According to HSE, the complex formed by Mg substituting for Zr and Cl substituting for O in m-zirconium dioxide (lowest-energy configuration for each charge state) (remark: the supercell may bias an open shell's anisotropy; unreliable, as a carrier is only weakly bound; it may have changed its form; not checked against measurements) has a change in formation energy at -2% biaxial strain in the (001) plane (charge -2, Fermi level at the valence band top) of 460 meV.